A C atom (bonded to 2 H, C and Al; C-C 1.53 Å, C-Al 2.00 Å) of intact adsorbed AlEt3 on β-Si$_3$N$_4$(0001) surface with 6.0 OH and 6.0 NH groups per nm² (coverage 0.67 × 10¹⁴ cm⁻²) was studied in r2SCAN ΔSCF on r2SCAN+rVV10 geometries (remark: not checked against measurements; the surface is metastable, as it has a lower form), where its core-level shift (CLS) of C 1s relative to carbon bonded to 2 H, one C and one Al in the free AlEt3 molecule equals -0.74 eV, its initial-state C 1s CLS referenced to C bonded to 2 H, C and Al in AlEt3 vapor equals 0.21 eV and its final-state effect on the C 1s core-level binding-energy shift relative to C bonded to 2 H, C and Al in gas-phase Al(C2H5)3 equals -0.95 eV.
Within r2SCAN ΔSCF on r2SCAN+rVV10 geometries, a C atom (bonded to 2 H, N and C; one of 4 alike) of intact adsorbed Zr(NEtMe)4 on clean Cu(111) (coverage 0.67 × 10¹⁴ cm⁻²) (remark: not checked against measurements) is found to have a core-level C 1s binding-energy shift (relative to C bonded to 2 H, N and C in gaseous Zr(NEtMe)4, after adding the adsorbate-free surface's work function) of -0.34 eV, an initial-state part of the C 1s shift (relative to C bonded to 2 H, N and C in gaseous Zr(NEtMe)4, after adding the adsorbate-free surface's work function) of 1.45 eV and a final-state (screening) part of the C 1s shift (relative to C bonded to 2 H, N and C in gaseous Zr(NEtMe)4, after adding the adsorbate-free surface's work function) of -1.79 eV.